{"compound": "Re2Si", "space_group": "Pnma", "method": "r2SCAN", "incompressibility [GPa]": 319}
{"compound": "Sc3Ge", "space_group": "P21/m, no. 11", "method": "r2SCAN", "V/N [Å³ per atom]": 22}
{"compound": "SrWBS5", "space_group": "Cmme, no. 67", "method": "r2SCAN", "mass density [g/cm3]": 4.04, "decomposition energy (negative if stable) [meV/atom]": 320, "cohesive energy (E_coh) [eV/atom]": 4.66, "DOS(EF) [per eV per atom]": 0.13}
{"compound": "RhGa3", "space_group": "Cmcm, no. 63", "method": "r2SCAN", "net magnetic moment μ [μB/atom]": 0.0}